Calculated properties

With r²SCAN ΔSCF on HSE06 geometries, we obtain for an O atom (bonded to 1 H at 0.98 Å and 2 Hf at 2.17 to 2.26 Å; bonded to the added H; 2.1 Å into the amorphous HfO2 from the interface) at interstitial H (charge +1; 1.9 Å into the amorphous HfO2 from the interface) in a stack of amorphous HfO2 on amorphous Al2O3 (remark: atoms' shifts narrowly missed their lab check; one small model of the interface; includes a wider rearrangement of the stack) a change in the same atom's O 1s binding energy on introducing the defect of 1.67 eV. With DFT-HSE06, we obtain for a Si dopant on a Hf site complexed with a La dopant on a Hf site in monoclinic hafnium(IV) oxide (P2₁/c) (charge 0, spin 1/2, about C1 symmetry, nucleus: O with 3 Hf at 2.05 to 2.12 Å, 2.68 Å from the atom with the most spin) (remark: a lower, rearranged state exists) an integrated p spin density inside the atomic PAW sphere of 0.017 electrons. Calculations on a Ti dopant on a Zr site complexed with a Ge dopant on a Zr site in monoclinic zirconium(IV) oxide (charge +1, spin 1/2, about C1 symmetry, nucleus: O with 3 Zr at 2.06 to 2.16 Å, 2.78 Å from the atom with the most spin) with DFT-HSE06 (remark: a lower, rearranged state exists) yield an integrated p spin density inside the atomic PAW sphere of 0.024 electrons. With RPBE//rev-vdW-DF2, we obtain for *N₂H₄ → *NH₂NH + *H on C₂H₅*-precovered Ru(101̄5), 5.9 C₂H₅* nm⁻² (cell cross-section 1.35 nm^2) (remark: the layer has a lower arrangement that the search missed; the barrier may be too high, as the path starts above the reactants' lowest state; the search may have missed a lower arrangement of the layer; the reactant is unbound in this method, so this means little) a forward activation barrier from the adsorbed reactant of 1.20 eV. With r²SCAN on HSE06 geometries, we obtain for Sb on N's site in wurtzite AlN (P63mc) (charge +2, spin 1, about Cs symmetry, nucleus: N with 4 Al at 1.87 to 1.90 Å, 3.04 Å from the atom with the most spin) a ¹⁴N NQCC of 0.42 MHz and a spin density integrated over the atom's Voronoi cell of 0.071 electrons. With CCSD(T)//ωB97X-D3(BJ), we obtain for the gas-phase dissociative ionization e⁻ + BH2(SMe) → BH2 + SMe⁺ (rearranged) + 2 e⁻ (remark: not checked against measurements) a thermodynamic threshold (T = 0 K) of 12.63 eV. Calculations on the cleavage of the Si-H bond of SiH(CH₃)₂-H (a cluster model of hydrogen-rich SiC or SiCO) by HF₂⁻ in aqueous solution (direct mechanism with no adduct intermediate, 3 additional explicit waters, etchant concentration 1 mol/L) with B3LYP-D4/C-PCM (remark: this method missed its lab check) yield a Gibbs free energy increase at 25 °C between the two points that define the ωB97M-V barrier of 99.9 kJ mol⁻¹. Calculations on a single O adatom on bare RuO2(110) with RPBE (remark: the same calculation in r2SCAN+rVV10 missed its lab check on barriers; the slab's magnetism may be an artefact) yield an adatom migration barrier for hopping in the most favourable direction of 1.338 eV.